compound & space group & system & method & remark & electron affinity [eV] \\
\hline
Ga2 S1 Te2 & Imm2, no. 44 & (100) surface plane, 8.2 Å film & HSEsol+SOC & - & 3.76 \\
Cd4 S3 Sn1 Te2 & R3m, no. 160 & (11-20) surface plane, 4.1 Å film & HSE06 hybrid DFT & doubtful: this k-mesh is coarse for a metal & 3.13 \\
Ba1 Si1 Te3 & P-1, no. 2 & (100) surface plane, 5.6 Å film & GGA-PBEsol & - & 3.53 \\
Ca1 Pb2 Te3 & P-3m1, no. 164 & (10-10) surface plane, 11.8 Å film & r2SCAN+SOC & - & 4.23 \\